Computed values

| formula | space group | theory | remark | ΔEf [eV per atom] |
|---|---|---|---|---|
| Ba₂IrZnSe₆ | Fm3̄m | WC | - | -0.76 |
| AlRuNi₂C | P4/mmm | PET-OMat-S (machine-learned potential) | - | -0.22 |
| C₁₀H₇Sb₃ | P1̄ | r²SCAN+D3(BJ) | - | 0.34 |
| HgCdTeSe | P4/mmm | r2SCAN | - | -0.28 |
| Zn₂GaAl | Pmma | MS-PBEl | doubtful: it includes the strain energy of another functional's geometry | 0.01 |
| NiCu₆ | C2/m | r2SCAN | doubtful: it includes the strain energy of another functional's geometry | 0.01 |
| niobium diselenide | P6₃mc | vdW-DF2 | - | -0.79 |
| C10Br8 | P21/c | vdW-DF3-opt2 | - | 0.13 |
| BaAl2HfO6 | R-3 | r2SCAN | - | -3.42 |
| Hg₂SeS | P4̄m2 | LDA | - | -0.25 |
| AgIn₅ | Cmmm | PBEsol | - | 0.03 |
| Zn₂Hf₂GeO₈ | C2/m | MACE-MPA-0+D3(BJ) (machine-learned potential) | - | -2.51 |